Computed values

Compound & Space group & System & Functional & Remark & Result \\
\hline
ScZr12Zn3 & P4/mmm & - & r²SCAN+SOC & - & density of electronic states g(E) within roughly 0.4 eV on either side of the Fermi level 1.001 states/eV per atom \\
Pd₂CuSn & P4/mmm & - & HSE06 & - & density of electronic states g(E) within roughly 0.4 eV on either side of the Fermi level 0.309 states/eV per atom \\
Mg2TaAlB8 & P6/mmm & neutral Ta vacancy, 48-atom cell & mTASK & - & density of electronic states g(E) within roughly 0.4 eV on either side of the Fermi level 0.112 states/eV per atom \\
Ni₇PtSi₄ & I4̄2m & - & r2SCAN & - & density of electronic states g(E) within roughly 0.4 eV on either side of the Fermi level 0.475 states/eV per atom; ΔE_mix vs. I4/mmm Pt₂Si and I4/mmm Ni₂Si -1.042 meV per atom \\
EuMg₂Sb₂ & P3̄m1 & substitutional La on the Eu site (LaEu), sublattice concentration 1/6 & PBEsol & doubtful & density of electronic states g(E) within roughly 0.4 eV on either side of the Fermi level 1.028 states/eV per atom \\
Co₂In₃ & P3̄m1 & neutral Co vacancy (VCo), 30-atom supercell & r2SCAN & doubtful: the cells may differ in a second way, such as a distortion that only some of them made, so their differences needn't come from the stated change & density of electronic states g(E) within roughly 0.4 eV on either side of the Fermi level 0.553 states/eV per atom; electron spin polarization in an energy window around EF -44.75 %; cell spin magnetic moment 12.34 μ_B; maximum site-projected spin moment 1.514 μ_B \\
Pd₂Sn₄Sb & R3̄m & neutral Sb-on-Pd antisite (SbPd), 28-atom supercell & OFR2 & - & density of electronic states g(E) within roughly 0.4 eV on either side of the Fermi level 0.430 states/eV per atom \\
orthorhombic WP₂ & - & substitutional C on the P site (CP) (5-fold site), 12.5% C doping & r2SCAN & - & density of electronic states g(E) within roughly 0.4 eV on either side of the Fermi level 0.232 states/eV per atom \\
ZrPt₂S₂Te₄ & P3m1 & substitutional I on the S site (IS) (site 2 of 2), sublattice concentration 1/8 & OFR2 & - & density of electronic states g(E) within roughly 0.4 eV on either side of the Fermi level 0.396 states/eV per atom \\
Ti₂MoCo₉ & R3m & neutral Co vacancy (VCo) (site 2 of 3), 36-atom supercell & PBEsol & - & density of electronic states g(E) within roughly 0.4 eV on either side of the Fermi level 1.283 states/eV per atom; electron spin polarization in an energy window around EF -5.30 %; cell spin magnetic moment 2.416 μ_B; maximum site-projected spin moment 0.461 μ_B \\
Nb₂SC MAX phase & - & substitutional Te on the S site (TeS), sublattice concentration 1/8 & PBEsol & - & density of electronic states g(E) within roughly 0.4 eV on either side of the Fermi level 0.448 states/eV per atom \\
PtNi2B & Cmcm & neutral Pt-on-B antisite, 24-atom cell & r2SCAN & - & density of electronic states g(E) within roughly 0.4 eV on either side of the Fermi level 0.856 states/eV per atom \\
RuPd5GeSi2 & Amm2 & - & r2SCAN & - & density of electronic states g(E) within roughly 0.4 eV on either side of the Fermi level 0.444 states/eV per atom \\
Hf₆NbC₇ & R3̄m & neutral C vacancy (VC) (site 1 of 4), 42-atom supercell & HSE06 & - & density of electronic states g(E) within roughly 0.4 eV on either side of the Fermi level 0.144 states/eV per atom \\
Ti₂InN MAX phase & - & substitutional Hf on the In site (HfIn), 25% Hf doping & rMS-RPBEl & - & density of electronic states g(E) within roughly 0.4 eV on either side of the Fermi level 0.622 states/eV per atom \\
Zr₃Si₂Ge & C2/c & - & r2SCAN & - & density of electronic states g(E) within roughly 0.4 eV on either side of the Fermi level 0.334 states/eV per atom; ΔE_mix vs. Cmcm ZrSi and Cmcm ZrGe 7.482 meV per atom \\
MoPt₂Si₃ & Pmc2₁ & substitutional Co on the Pt site (CoPt) (10-fold site), sublattice concentration 1/8 & r²SCAN+rVV10 & - & density of electronic states g(E) within roughly 0.4 eV on either side of the Fermi level 0.195 states/eV per atom \\
Ti2CuAl3 & P63/mmc & - & r²SCAN+D3(BJ) & - & density of electronic states g(E) within roughly 0.4 eV on either side of the Fermi level 0.531 states/eV per atom; electron spin polarization in an energy window around EF -32.08 %; maximum site-projected spin moment 0.743 μ_B \\
Mg5AgZn2 & Fmmm & - & rVV10 & - & density of electronic states g(E) within roughly 0.4 eV on either side of the Fermi level 0.328 states/eV per atom \\
WAl₁₂ & Im3̄ & - & HSE06 & doubtful & density of electronic states g(E) within roughly 0.4 eV on either side of the Fermi level 0.254 states/eV per atom \\
Hf₄NiAl & P4/mcc & neutral Ni-on-Al antisite (NiAl), 24-atom supercell & r2SCAN & - & density of electronic states g(E) within roughly 0.4 eV on either side of the Fermi level 1.187 states/eV per atom \\
HfNbTi3C5 & I4mm & Y substituting for Hf, 1 in 5 & HSE06 & - & density of electronic states g(E) within roughly 0.4 eV on either side of the Fermi level 0.148 states/eV per atom \\
Cu₂ZnGeS₂Te₂ & Fmm2 & substitutional In on the Ge site (InGe), sublattice concentration 1/4 & HSE06 & - & density of electronic states g(E) within roughly 0.4 eV on either side of the Fermi level 0.131 states/eV per atom \\
ZrCuAl₂ & P4/mmm & - & SG4 & - & density of electronic states g(E) within roughly 0.4 eV on either side of the Fermi level 0.408 states/eV per atom \\